First-principles data

Calculations on holes in RhAsP (P2$_{1}$/c) with r2SCAN with spin–orbit coupling (remark: The undoped crystal's own electrons and holes change the coefficient by 10 μV/K or more up to 10¹⁸ per cm³ at 600 K and up to 10¹⁹ at 900 K, and the second set's often at heavier doping and lower temperature too. Those values hang on the gap, and on giving electrons and holes the same relaxation time. r2SCAN usually makes a gap too narrow. HSE06 gives these bands a gap of 0.87 eV) yield a Seebeck coefficient at 300 K (doping 1e+18 per cm³) of 470 μV/K, a Seebeck coefficient at 300 K (doping 1e+19 per cm³) of 280 μV/K, a Seebeck coefficient at 300 K (doping 1e+20 per cm³) of 120 μV/K and a Seebeck coefficient at 300 K (doping 1e+21 per cm³) of 46 μV/K. Calculations on holes in SrIr$_{2}$Ge$_{2}$ (I4/mmm) with HSE06 with spin–orbit coupling yield a Seebeck coefficient at 300 K (doping 1e+18 per cm³) of -1 μV/K, a Seebeck coefficient at 300 K (doping 1e+19 per cm³) of -1 μV/K, a Seebeck coefficient at 300 K (doping 1e+20 per cm³) of -1 μV/K and a Seebeck coefficient at 300 K (doping 1e+21 per cm³) of -1 μV/K. With r2SCAN with spin–orbit coupling, we obtain for electrons in MgZn(SO$_{4}$)$_{2}$ (P2$_{1}$/c) a Seebeck coefficient at 300 K (doping 1e+18 per cm³) of -418 μV/K, a Seebeck coefficient at 300 K (doping 1e+19 per cm³) of -226 μV/K and a Seebeck coefficient at 300 K (doping 1e+20 per cm³) of -76 μV/K. Calculations on electrons in mullite-type Al$_{5}$O$_{6}$(BO$_{3}$) with HSE06 with spin–orbit coupling yield a Seebeck coefficient at 300 K (doping 1e+18 per cm³) of -401 μV/K, a Seebeck coefficient at 300 K (doping 1e+19 per cm³) of -211 μV/K and a Seebeck coefficient at 300 K (doping 1e+20 per cm³) of -68 μV/K. With r2SCAN with spin–orbit coupling, we obtain for electrons in Cs2AgInCl6 double perovskite (Fm-3m) a Seebeck coefficient at 300 K (doping 1e+18 per cm³) of -339 μV/K, a Seebeck coefficient at 300 K (doping 1e+19 per cm³) of -156 μV/K and a Seebeck coefficient at 300 K (doping 1e+20 per cm³) of -43 μV/K. Calculations on electrons in calcite (calcium carbonate) with HSE06 with spin–orbit coupling yield a Seebeck coefficient at 300 K (doping 1e+18 per cm³) of -623 μV/K, a Seebeck coefficient at 300 K (doping 1e+19 per cm³) of -426 μV/K, a Seebeck coefficient at 300 K (doping 1e+20 per cm³) of -236 μV/K and a Seebeck coefficient at 300 K (doping 1e+21 per cm³) of -101 μV/K. With r2SCAN with spin–orbit coupling, we obtain for electrons in CaSi$_{7}$N$_{10}$ (Pc) a Seebeck coefficient at 300 K (doping 1e+18 per cm³) of -419 μV/K, a Seebeck coefficient at 300 K (doping 1e+19 per cm³) of -227 μV/K, a Seebeck coefficient at 300 K (doping 1e+20 per cm³) of -77 μV/K and a Seebeck coefficient at 300 K (doping 1e+21 per cm³) of -9 μV/K. Calculations on holes in CaHPO4·2H2O (Cc) with HSE06 with spin–orbit coupling (remark: The holes are so heavy that they may hop rather than move in bands, which the calculation assumes) yield a Seebeck coefficient at 300 K (doping 1e+18 per cm³) of 794 μV/K, a Seebeck coefficient at 300 K (doping 1e+19 per cm³) of 595 μV/K, a Seebeck coefficient at 300 K (doping 1e+20 per cm³) of 397 μV/K and a Seebeck coefficient at 300 K (doping 1e+21 per cm³) of 199 μV/K. Calculations on electrons in V$_{3}$Zn$_{2}$N (P4$_{1}$32) with r2SCAN with spin–orbit coupling (remark: The undoped crystal's own electrons and holes change the coefficient by 10 μV/K or more up to 10²¹ per cm³ at 300 K, up to 10²¹ at 600 K and up to 10²¹ at 900 K, and the second set's often at heavier doping and lower temperature too. Those values, of which some even have their sign reversed, hang on the overlap, and on giving electrons and holes the same relaxation time. r2SCAN can close a real gap. HSE06 gives these bands no gap) yield a Seebeck coefficient at 300 K (doping 1e+18 per cm³) of -37 μV/K, a Seebeck coefficient at 300 K (doping 1e+19 per cm³) of -37 μV/K, a Seebeck coefficient at 300 K (doping 1e+20 per cm³) of -39 μV/K and a Seebeck coefficient at 300 K (doping 1e+21 per cm³) of -40 μV/K. Calculations on holes in HfZrSeS$_{5}$ (Pm) with r2SCAN with spin–orbit coupling (remark: The undoped crystal's own electrons and holes change the coefficient by 10 μV/K or more up to 10¹⁸ per cm³ at 900 K, and the second set's often at heavier doping and lower temperature too. Those values hang on the gap, and on giving electrons and holes the same relaxation time. r2SCAN usually makes a gap too narrow. HSE06 gives these bands a gap of 1.76 eV) yield a Seebeck coefficient at 300 K (doping 1e+18 per cm³) of 583 μV/K, a Seebeck coefficient at 300 K (doping 1e+19 per cm³) of 386 μV/K, a Seebeck coefficient at 300 K (doping 1e+20 per cm³) of 200 μV/K and a Seebeck coefficient at 300 K (doping 1e+21 per cm³) of 49 μV/K. Calculations on holes in BaSr$_{2}$GaO$_{4}$F (I4/mcm) with r2SCAN with spin–orbit coupling yield a Seebeck coefficient at 300 K (doping 1e+18 per cm³) of 713 μV/K, a Seebeck coefficient at 300 K (doping 1e+19 per cm³) of 514 μV/K, a Seebeck coefficient at 300 K (doping 1e+20 per cm³) of 318 μV/K and a Seebeck coefficient at 300 K (doping 1e+21 per cm³) of 132 μV/K. Calculations on electrons in thallium(I) arsenate (P6$_{3}$) with r2SCAN with spin–orbit coupling yield a Seebeck coefficient at 300 K (doping 1e+18 per cm³) of -430 μV/K, a Seebeck coefficient at 300 K (doping 1e+19 per cm³) of -253 μV/K, a Seebeck coefficient at 300 K (doping 1e+20 per cm³) of -167 μV/K and a Seebeck coefficient at 300 K (doping 1e+21 per cm³) of -66 μV/K. Calculations on electrons in cesium tetrachloroplatinate (P4/mmm) with HSE06 with spin–orbit coupling yield a Seebeck coefficient at 300 K (doping 1e+18 per cm³) of -581 μV/K, a Seebeck coefficient at 300 K (doping 1e+19 per cm³) of -384 μV/K, a Seebeck coefficient at 300 K (doping 1e+20 per cm³) of -196 μV/K and a Seebeck coefficient at 300 K (doping 1e+21 per cm³) of -46 μV/K. Calculations on holes in LiSrSb (Pnma) with HSE06 with spin–orbit coupling yield a Seebeck coefficient at 300 K (doping 1e+18 per cm³) of 337 μV/K, a Seebeck coefficient at 300 K (doping 1e+19 per cm³) of 161 μV/K and a Seebeck coefficient at 300 K (doping 1e+20 per cm³) of 67 μV/K. Calculations on electrons in GaSbS3 (Pnma) with r2SCAN with spin–orbit coupling yield a Seebeck coefficient at 300 K (doping 1e+18 per cm³) of -453 μV/K, a Seebeck coefficient at 300 K (doping 1e+19 per cm³) of -259 μV/K, a Seebeck coefficient at 300 K (doping 1e+20 per cm³) of -99 μV/K and a Seebeck coefficient at 300 K (doping 1e+21 per cm³) of -30 μV/K. Calculations on electrons in B1 cesium iodide with HSE06 with spin–orbit coupling yield a Seebeck coefficient at 300 K (doping 1e+18 per cm³) of -356 μV/K, a Seebeck coefficient at 300 K (doping 1e+19 per cm³) of -171 μV/K and a Seebeck coefficient at 300 K (doping 1e+20 per cm³) of -50 μV/K. With HSE06 with spin–orbit coupling, we obtain for holes in Ca3MoO6 (P21/c) (remark: The holes are so heavy that they may hop rather than move in bands, which the calculation assumes) a Seebeck coefficient at 300 K (doping 1e+18 per cm³) of 782 μV/K, a Seebeck coefficient at 300 K (doping 1e+19 per cm³) of 584 μV/K, a Seebeck coefficient at 300 K (doping 1e+20 per cm³) of 386 μV/K and a Seebeck coefficient at 300 K (doping 1e+21 per cm³) of 195 μV/K. With r2SCAN with spin–orbit coupling, we obtain for holes in Pb3Ti2O7 (I4/mmm) a Seebeck coefficient at 300 K (doping 1e+18 per cm³) of 538 μV/K, a Seebeck coefficient at 300 K (doping 1e+19 per cm³) of 340 μV/K, a Seebeck coefficient at 300 K (doping 1e+20 per cm³) of 151 μV/K and a Seebeck coefficient at 300 K (doping 1e+21 per cm³) of 30 μV/K. Calculations on electrons in HgGa$_{4}$As$_{4}$S (R3m) with HSE06 with spin–orbit coupling yield a Seebeck coefficient at 300 K (doping 1e+18 per cm³) of -164 μV/K and a Seebeck coefficient at 300 K (doping 1e+19 per cm³) of -50 μV/K. With HSE06 with spin–orbit coupling, we obtain for electrons in zircon-type ScAsO4 (I41/amd) a Seebeck coefficient at 300 K (doping 1e+18 per cm³) of -414 μV/K, a Seebeck coefficient at 300 K (doping 1e+19 per cm³) of -222 μV/K, a Seebeck coefficient at 300 K (doping 1e+20 per cm³) of -75 μV/K and a Seebeck coefficient at 300 K (doping 1e+21 per cm³) of -41 μV/K. Calculations on electrons in Mg2TiGeN4 (Pmn21) with r2SCAN with spin–orbit coupling yield a Seebeck coefficient at 300 K (doping 1e+18 per cm³) of -548 μV/K, a Seebeck coefficient at 300 K (doping 1e+19 per cm³) of -350 μV/K, a Seebeck coefficient at 300 K (doping 1e+20 per cm³) of -164 μV/K and a Seebeck coefficient at 300 K (doping 1e+21 per cm³) of -47 μV/K. Calculations on electrons in Ba$_{2}$SrTe$_{3}$ (P$\bar{3}$m1) with HSE06 with spin–orbit coupling yield a Seebeck coefficient at 300 K (doping 1e+18 per cm³) of -483 μV/K, a Seebeck coefficient at 300 K (doping 1e+19 per cm³) of -288 μV/K, a Seebeck coefficient at 300 K (doping 1e+20 per cm³) of -115 μV/K and a Seebeck coefficient at 300 K (doping 1e+21 per cm³) of -28 μV/K. With r2SCAN with spin–orbit coupling, we obtain for electrons in BiScS$_{3}$ (P2$_{1}$/m) (remark: The undoped crystal's own electrons and holes change the coefficient by 10 μV/K or more up to 10¹⁸ per cm³ at 900 K, and the second set's often at heavier doping and lower temperature too. Those values hang on the gap, and on giving electrons and holes the same relaxation time. r2SCAN usually makes a gap too narrow. HSE06 gives these bands a gap of 1.39 eV) a Seebeck coefficient at 300 K (doping 1e+18 per cm³) of -546 μV/K, a Seebeck coefficient at 300 K (doping 1e+19 per cm³) of -349 μV/K, a Seebeck coefficient at 300 K (doping 1e+20 per cm³) of -160 μV/K and a Seebeck coefficient at 300 K (doping 1e+21 per cm³) of -21 μV/K. With r2SCAN with spin–orbit coupling, we obtain for holes in AuIn$_{5}$S$_{8}$ (F$\bar{4}$3m) (remark: The undoped crystal's own electrons and holes change the coefficient by 10 μV/K or more up to 10²⁰ per cm³ at 300 K, up to 10²⁰ at 600 K and up to 10²¹ at 900 K, and the second set's often at heavier doping and lower temperature too. Those values, of which some even have their sign reversed, hang on the gap, and on giving electrons and holes the same relaxation time. r2SCAN usually makes a gap too narrow. HSE06 gives these bands a gap of 0.56 eV) a Seebeck coefficient at 300 K (doping 1e+18 per cm³) of -96 μV/K, a Seebeck coefficient at 300 K (doping 1e+19 per cm³) of 59 μV/K, a Seebeck coefficient at 300 K (doping 1e+20 per cm³) of 320 μV/K and a Seebeck coefficient at 300 K (doping 1e+21 per cm³) of 141 μV/K. With HSE06 with spin–orbit coupling, we obtain for electrons in Y$_{2}$SiO$_{4}$Se (Pbcm) a Seebeck coefficient at 300 K (doping 1e+18 per cm³) of -602 μV/K, a Seebeck coefficient at 300 K (doping 1e+19 per cm³) of -404 μV/K, a Seebeck coefficient at 300 K (doping 1e+20 per cm³) of -212 μV/K and a Seebeck coefficient at 300 K (doping 1e+21 per cm³) of -76 μV/K. With r2SCAN with spin–orbit coupling, we obtain for electrons in In$_{2}$SnTe$_{4}$ (I$\bar{4}$) (remark: The undoped crystal's own electrons and holes change the coefficient by 10 μV/K or more up to 10¹⁸ per cm³ at 600 K and up to 10¹⁹ at 900 K, and the second set's often at heavier doping and lower temperature too. Those values hang on the gap, and on giving electrons and holes the same relaxation time. r2SCAN usually makes a gap too narrow. HSE06 gives these bands a gap of 0.66 eV) a Seebeck coefficient at 300 K (doping 1e+18 per cm³) of -352 μV/K, a Seebeck coefficient at 300 K (doping 1e+19 per cm³) of -165 μV/K and a Seebeck coefficient at 300 K (doping 1e+20 per cm³) of -46 μV/K. With r2SCAN with spin–orbit coupling, we obtain for holes in barium thiocyanate (C2/c) (remark: The holes are so heavy that they may hop rather than move in bands, which the calculation assumes) a Seebeck coefficient at 300 K (doping 1e+18 per cm³) of 746 μV/K, a Seebeck coefficient at 300 K (doping 1e+19 per cm³) of 548 μV/K, a Seebeck coefficient at 300 K (doping 1e+20 per cm³) of 351 μV/K and a Seebeck coefficient at 300 K (doping 1e+21 per cm³) of 161 μV/K. With HSE06 with spin–orbit coupling, we obtain for holes in Ba$_{2}$Nb$_{2}$O$_{7}$ (C2/m) a Seebeck coefficient at 300 K (doping 1e+18 per cm³) of 685 μV/K, a Seebeck coefficient at 300 K (doping 1e+19 per cm³) of 487 μV/K, a Seebeck coefficient at 300 K (doping 1e+20 per cm³) of 291 μV/K and a Seebeck coefficient at 300 K (doping 1e+21 per cm³) of 110 μV/K. With HSE06 with spin–orbit coupling, we obtain for holes in lithium ditungstate (P$\bar{1}$) (remark: The holes are so heavy that they may hop rather than move in bands, which the calculation assumes) a Seebeck coefficient at 300 K (doping 1e+18 per cm³) of 751 μV/K, a Seebeck coefficient at 300 K (doping 1e+19 per cm³) of 552 μV/K, a Seebeck coefficient at 300 K (doping 1e+20 per cm³) of 354 μV/K and a Seebeck coefficient at 300 K (doping 1e+21 per cm³) of 155 μV/K. With HSE06 with spin–orbit coupling, we obtain for electrons in tricalcium tungstate (C2/m) a Seebeck coefficient at 300 K (doping 1e+18 per cm³) of -620 μV/K, a Seebeck coefficient at 300 K (doping 1e+19 per cm³) of -422 μV/K, a Seebeck coefficient at 300 K (doping 1e+20 per cm³) of -232 μV/K and a Seebeck coefficient at 300 K (doping 1e+21 per cm³) of -76 μV/K. With r2SCAN with spin–orbit coupling, we obtain for holes in silver permanganate (P2$_{1}$/c) (remark: The undoped crystal's own electrons and holes change the coefficient by 10 μV/K or more up to 10¹⁸ per cm³ at 600 K and up to 10²⁰ at 900 K, and the second set's often at heavier doping and lower temperature too. Those values hang on the gap, and on giving electrons and holes the same relaxation time. r2SCAN usually makes a gap too narrow. HSE06 gives these bands a gap of 1.41 eV) a Seebeck coefficient at 300 K (doping 1e+18 per cm³) of 648 μV/K, a Seebeck coefficient at 300 K (doping 1e+19 per cm³) of 450 μV/K, a Seebeck coefficient at 300 K (doping 1e+20 per cm³) of 254 μV/K and a Seebeck coefficient at 300 K (doping 1e+21 per cm³) of 79 μV/K. With r2SCAN with spin–orbit coupling, we obtain for holes in BiGa$_{3}$(BO$_{3}$)$_{4}$ (R32) a Seebeck coefficient at 300 K (doping 1e+18 per cm³) of 645 μV/K, a Seebeck coefficient at 300 K (doping 1e+19 per cm³) of 447 μV/K, a Seebeck coefficient at 300 K (doping 1e+20 per cm³) of 252 μV/K and a Seebeck coefficient at 300 K (doping 1e+21 per cm³) of 81 μV/K.